1. fluorinated monoclinic HfO2(001), with 7.6 bridging F per nm², then modified (added HF: 0.9 per nm²), recoil ejection of F from the surface, kick along the outward normal to the F atom, which has 1 F-Hf bond to the surface and is outermost, 1.06 nm² cell at 0 K: r²SCAN molecular dynamics (remark: not checked against measurements; the fragment may still share charge with the slab where its flight was stopped; from the kinematics of one elastic head-on hit from behind, so not a sputtering threshold) kinematic minimum of the He ion energy for producing the threshold recoil 14.0 eV, kinematic minimum of the Ne ion energy for producing the threshold recoil 8.03 eV, kinematic minimum of the Ar ion energy for producing the threshold recoil 9.18 eV, kinematic minimum of the Kr ion energy for producing the threshold recoil 13.3 eV, kinematic minimum of the Xe ion energy for producing the threshold recoil 18.2 eV, minimum electron kinetic energy needed to reach the recoil threshold 65.3 keV
2. Si(100)-(2×1):H surface (initially one H per dimer atom) with HF added at a coverage of 3.4 nm⁻², recoil ejection of F from the surface, fluorine at the very top of the slab, attached through 1 F–Si bond, recoiling perpendicularly outward, 0 K, 1.18 nm² cell: r²SCAN molecular dynamics (remark: this method missed its lab check on differences between elements' cohesive energies; may be off, as the trajectory didn't conserve energy well; from the kinematics of one elastic head-on hit from behind, so not a sputtering threshold) kinematic minimum of the He ion energy for producing the threshold recoil 10.2 eV, kinematic minimum of the Ne ion energy for producing the threshold recoil 5.85 eV, kinematic minimum of the Ar ion energy for producing the threshold recoil 6.69 eV, kinematic minimum of the Kr ion energy for producing the threshold recoil 9.70 eV, kinematic minimum of the Xe ion energy for producing the threshold recoil 13.2 eV, minimum electron kinetic energy needed to reach the recoil threshold 48.3 keV